Computed values

Al2BP2As (I-4m2), (100) surface, 3.6 Å film by HSE06@PBE => calculated band-gap energy 2.51 eV
Sr6ZrO8 (Fm-3m, #225) by B3PW91 => calculated band-gap energy 5.62 eV
Ti8Cd2CuAg (Pmm2, #25) by HISS => calculated band-gap energy 0.00 eV
CaZn2Al2 (P4/nmm, #129) by HSE06 hybrid DFT => calculated band-gap energy 0.00 eV